{"formula": "NaCu4Cd2ZnGa4(101) surface", "sg": "P4/mbm, No. 127", "xc": "r2SCAN", "surface formation energy [J m-2]": 0.85}
{"formula": "Lu2UHfO8", "sg": "I-4", "case": "ion: O, by: vacancy, directions: 3", "xc": "HSE06 (on a learned potential's structures, which DFT didn't relax again where its forces were small, with any size correction from that potential's own relaxations, and in HSE06's lattice)", "remark": "here with no correction for the supercell's size", "HSE06 hybrid-functional 3D percolation barrier for oxygen vacancy hopping [eV]": 0.60}
{"formula": "TaRu4Al3", "sg": "P4/mmm", "case": "(113) surface", "xc": "r2SCAN", "surface formation energy [J m-2]": 2.80}
{"formula": "Si2BP", "sg": "I-42d", "case": "(101) surface", "xc": "r2SCAN", "surface formation energy [J m-2]": 1.81}
{"formula": "CuZn2ScS4", "sg": "I-42m", "xc": "HSE06", "magnetization M [Bohr magnetons per atom]": 0.00}
{"formula": "Zn2Ti3O8", "sg": "P63mc, No. 186", "xc": "r2SCAN+rVV10", "G [GPa]": 57, "Young's modulus [GPa]": 154}
{"formula": "Y12Co35GaB24", "sg": "Cmmm, No. 65", "xc": "r2SCAN", "enthalpy of formation [eV atom⁻¹]": -0.39}
{"formula": "Mg2FeIr5B2", "sg": "P4/mbm, No. 127", "xc": "r2SCAN", "compression modulus [GPa]": 239}
{"formula": "V2O5(100) surface", "sg": "C2/m, No. 12", "xc": "r2SCAN+U+rVV10", "surface formation energy [J m-2]": 0.34}
{"formula": "Rh3GaAs2", "sg": "Pnma, No. 62", "xc": "HSE06", "calculated E_gap [eV]": 0.00}
{"formula": "YAu3Zn2", "sg": "P-3m1, No. 164", "xc": "r2SCAN", "compression modulus [GPa]": 107}
{"formula": "Ag3SBr", "sg": "C2, No. 5", "case": "non-spin-polarized", "xc": "r2SCANh", "calculated direct band gap [eV]": 1.66, "ρ [g cm⁻³]": 6.55}
{"formula": "Nb2VTe4", "sg": "C2/m", "case": "(101) surface, slab: large", "xc": "BEEF-vdW, on RPBE's structures", "adsorption energy ΔE_H calculated with the BEEF-vdW functional [eV]": 0.43}
{"formula": "Y2Ni2O7", "sg": "Fd-3m", "case": "(211) surface, no spin", "xc": "r2SCAN+U", "surface formation energy [J m-2]": 1.66}
{"formula": "Cu16AuB15S32", "sg": "P-4, No. 81", "xc": "r2SCANh", "remark": "the magnetic order is undecided", "maximum local magnetic moment [μB]": 0.17, "μ_0M [T]": 0.02}
{"formula": "TiHg2", "sg": "I4/mmm", "case": "(107) surface", "xc": "r2SCAN", "WF [eV]": 4.09}
{"formula": "Ba5Sn2O9", "sg": "C2, No. 5", "xc": "r2SCAN", "ρ [g cm⁻³]": 6.47, "energy relative to the most stable decomposition products [meV per atom]": 0, "atomisation energy per atom [eV atom⁻¹]": 5.27}
{"formula": "FeNiPt", "sg": "Pnma, No. 62", "xc": "r2SCAN", "G [GPa]": 82, "Young's modulus [GPa]": 218}
{"formula": "cubic perovskite SrNbO3", "case": "temperature: 1600", "xc": "PET-MAD corrected by r2SCAN, by classical dynamics", "average linear CTE (300–1600 K, MD with a DFT-corrected MLIP) [×10⁻⁶ K⁻¹]": 9.6}
{"formula": "Hg5(SO4)S4", "sg": "I-4, No. 82", "xc": "r2SCAN+rVV10", "enthalpy of formation [eV atom⁻¹]": -0.65}
{"formula": "Ba2Ac6N7", "sg": "R-3m", "xc": "r2SCAN", "average volume per atom [Å3/atom]": 23.9}
{"formula": "LuGeSe3", "sg": "P-31c, No. 163", "xc": "HSE06+D3", "enthalpy of formation [eV atom⁻¹]": -1.17}
{"formula": "Ac2FeAlO6", "sg": "R-3, No. 148", "xc": "r2SCAN+U", "ρ [g cm⁻³]": 8.69, "energy relative to the most stable decomposition products [meV per atom]": 13}
{"formula": "Mn2As", "sg": "Pm, No. 6", "xc": "r2SCAN", "enthalpy of formation [eV atom⁻¹]": -0.33}